boron nitride [F4̄3m, cubic]
functional: HSE06 (partly with r2SCAN force constants) + Boltzmann transport (3- and 4-phonon scattering)
remark: only informally compared with measurements
κ_ph at room temperature for monoisotopic material: 2010 W/m-K

α-Al2O3 [R-3c], Ni on Al's site, charge -1, 2 unpaired electrons, no free-carrier scattering, 1e20 defects/cm³, averaged over directions
functional: r2SCAN + T-matrix and Boltzmann transport
remark: this method missed its lab check on dopants that give free carriers; the defect's scattering is probably a little low; leaves out scattering by the defect's spin or reorientation
lattice thermal conductivity κ_L at room temperature for a boundary mean free path of 20 nm: 11.8 W/m-K
lattice thermal conductivity κ_L at room temperature for a boundary mean free path of 100 nm: 19.1 W/m-K
lattice thermal conductivity κ_L at room temperature for a boundary mean free path of 1000 nm: 28.2 W/m-K

zinc blende gallium(III) arsenide [F4̄3m, cubic]
functional: PBEsol (partly with r2SCAN force constants) + Boltzmann transport (3- and 4-phonon and isotope scattering)
remark: only informally compared with measurements
lattice thermal conductivity κ_L at room temperature for a boundary mean free path of 20 nm: 6.13 W/m-K
lattice thermal conductivity κ_L at room temperature for a boundary mean free path of 100 nm: 13.6 W/m-K
lattice thermal conductivity κ_L at room temperature for a boundary mean free path of 1000 nm: 25.9 W/m-K

ZnInGaO4 [R3m], P on O's site, ordered model, (3 Ga + 1 Zn)-coordinated O site, charge -1, no free-carrier scattering, 1e20 defects/cm³
functional: HSE06 (partly with r2SCAN force constants) + T-matrix and Boltzmann transport
remark: the same calculation in r2SCAN missed its lab check on dopants that give free carriers; the defect's scattering is probably a little low; the real, disordered material conducts heat much less well
κ_lat perpendicular to c at room temperature: 18.0 W/m-K
phonon thermal conductivity parallel to the c-axis at room temperature: 14.0 W/m-K

wurtzite BeO [P63mc], Si on Be's site, neutral, 1e20 defects/cm³, averaged over directions
functional: HSE06 (partly with r2SCAN force constants) + T-matrix and Boltzmann transport
remark: the same calculation in r2SCAN missed its lab check
lattice thermal conductivity at room temperature with defect scattering from the mass difference only: 245 W/m-K
κ_L (300 K, defect IFC perturbation only): 140 W/m-K

4H-SiC [P63mc], Au on Si's site, 4H polytype, hexagonal (h) Si site, charge -1, 2 unpaired electrons, no free-carrier scattering, averaged over directions
functional: PBEsol (partly with r2SCAN force constants) + T-matrix and Boltzmann transport
remark: the same calculation in r2SCAN missed its lab check on dopants that give free carriers; the defect's scattering is probably a little low; leaves out scattering by the defect's spin or reorientation; from a small supercell, whose images affect the defect strongly; rough, as its distortion may be an artifact of one k-point; the force constants are rough; sensitive to a small gap between the defect's levels
κ_ph (T = 300 K, n_def = 1 × 10¹⁷ cm⁻³): 418 W/m-K
κ_lat(300 K) at a defect concentration of 1×10¹⁸ cm⁻³: 380 W/m-K
phonon contribution to the thermal conductivity at room temperature with 1 × 10¹⁹ defects per cm³: 257 W/m-K
κ_ph (T = 300 K, N_def = 1 × 10²⁰ cm⁻³): 95.5 W/m-K

bixbyite indium(III) oxide [Ia3̄, cubic], Er replacing In, indium site of C2 point symmetry, uncharged, [defect] = 1 × 10²⁶ m⁻³
functional: PBEsol (partly with r2SCAN force constants) + T-matrix and Boltzmann transport
remark: the same calculation in r2SCAN missed its lab check
lattice thermal conductivity κ_L at room temperature for a boundary mean free path of 20 nm: 3.52 W/m-K
lattice thermal conductivity κ_L at room temperature for a boundary mean free path of 100 nm: 5.84 W/m-K
lattice thermal conductivity κ_L at room temperature for a boundary mean free path of 1000 nm: 9.78 W/m-K

zinc-blende BP [F-43m], interstitial Ni, neutral, 1e20 defects/cm³
functional: HSE06 (partly with r2SCAN force constants) + T-matrix and Boltzmann transport
remark: the same calculation in r2SCAN missed its lab check
lattice thermal conductivity κ_L at room temperature for a boundary mean free path of 20 nm: 32.1 W/m-K
lattice thermal conductivity κ_L at room temperature for a boundary mean free path of 100 nm: 86.0 W/m-K
lattice thermal conductivity κ_L at room temperature for a boundary mean free path of 1000 nm: 163 W/m-K

wurtzite zinc(II) oxide, Zr replacing Zn, direction-averaged, defect charge +2, carrier-phonon scattering not included
functional: HSE06 (partly with r2SCAN force constants) + T-matrix and Boltzmann transport
remark: the same calculation in r2SCAN missed its lab check on dopants that give free carriers; the defect's scattering is probably a little low; the change in the bonds probably reaches beyond the atoms calculated
κ_ph (T = 300 K, n_def = 1 × 10¹⁷ cm⁻³): 54.1 W/m-K
κ_lat(300 K) at a defect concentration of 1×10¹⁸ cm⁻³: 53.3 W/m-K
phonon contribution to the thermal conductivity at room temperature with 1 × 10¹⁹ defects per cm³: 48.6 W/m-K
κ_ph (T = 300 K, N_def = 1 × 10²⁰ cm⁻³): 33.7 W/m-K
lattice thermal conductivity κ_L (300 K, 1e21 defects/cm³): 14.7 W/m-K

diamond cubic silicon [Fd3̄m, cubic], Mn on a lattice site, charge-neutral, N↑ − N↓ = 3
functional: r2SCAN + T-matrix and Boltzmann transport
remark: this method missed its lab check; leaves out scattering by the defect's spin or reorientation; rough, as it's largely extrapolated to long waves; rough, as its electronic state depends on the k-points; sensitive to a small gap between the defect's levels
lattice thermal conductivity κ_L (300 K, 1e21 defects/cm³): 9.14 W/m-K

wurtzite GaN [P63mc], Zn on Ga's site, charge -1, no free-carrier scattering, 1e20 defects/cm³, averaged over directions
functional: HSE06 (partly with r2SCAN force constants) + T-matrix and Boltzmann transport
remark: the same calculation in r2SCAN missed its lab check on dopants that give free carriers; the defect's scattering is probably a little low
κ_L (300 K, defect IFC perturbation only): 184 W/m-K

zinc-blende GaP [F-43m], interstitial O, charge -2, no free-carrier scattering
functional: HSE06 (partly with r2SCAN force constants) + T-matrix and Boltzmann transport
remark: the same calculation in r2SCAN missed its lab check on dopants that give free carriers; the defect's scattering is probably a little low
κ_ph (T = 300 K, n_def = 1 × 10¹⁷ cm⁻³): 113 W/m-K
κ_lat(300 K) at a defect concentration of 1×10¹⁸ cm⁻³: 109 W/m-K
phonon contribution to the thermal conductivity at room temperature with 1 × 10¹⁹ defects per cm³: 84.2 W/m-K
κ_ph (T = 300 K, N_def = 1 × 10²⁰ cm⁻³): 41.6 W/m-K
lattice thermal conductivity κ_L (300 K, 1e21 defects/cm³): 17.6 W/m-K

monoclinic HfO2 [P21/c], B on Hf's site, charge -1, B relaxed off the site, like an interstitial beside a vacancy, no free-carrier scattering, 1e20 defects/cm³, averaged over directions
functional: PBEsol (partly with r2SCAN force constants) + T-matrix and Boltzmann transport
remark: the same calculation in r2SCAN missed its lab check on dopants that give free carriers; the host's anharmonic force constants fit less well than usual
lattice thermal conductivity at room temperature with defect scattering from the mass difference only: 12.2 W/m-K

B3 aluminum arsenide, In replacing Al, neutral point defects, number density 1·10²⁰ cm⁻³
functional: HSE06 (partly with r2SCAN force constants) + T-matrix and Boltzmann transport
remark: the same calculation in r2SCAN missed its lab check
lattice thermal conductivity at room temperature with defect scattering from the mass difference only: 42.8 W/m-K
κ_L (300 K, defect IFC perturbation only): 77.0 W/m-K

zinc blende indium(III) arsenide, Sn replacing In, q = +1, defect density 1×10²⁰ cm⁻³, without phonon-carrier scattering
functional: PBEsol (partly with r2SCAN force constants) + T-matrix and Boltzmann transport
remark: the same calculation in r2SCAN missed its lab check on dopants that give free carriers; the defect's scattering is probably a little low; the host's gap nearly or wholly closes in this functional
lattice thermal conductivity κ_L at room temperature for a boundary mean free path of 20 nm: 3.01 W/m-K
lattice thermal conductivity κ_L at room temperature for a boundary mean free path of 100 nm: 6.41 W/m-K
lattice thermal conductivity κ_L at room temperature for a boundary mean free path of 1000 nm: 12.8 W/m-K

C [Fd-3m], Er on C's site, charge -1, no free-carrier scattering, 1e20 defects/cm³
functional: PBEsol (partly with r2SCAN force constants) + T-matrix and Boltzmann transport
remark: the same calculation in r2SCAN missed its lab check on dopants that give free carriers; from a small supercell, whose images affect the defect strongly
lattice thermal conductivity κ_L at room temperature for a boundary mean free path of 20 nm: 60.2 W/m-K
lattice thermal conductivity κ_L at room temperature for a boundary mean free path of 100 nm: 151 W/m-K
lattice thermal conductivity κ_L at room temperature for a boundary mean free path of 1000 nm: 270 W/m-K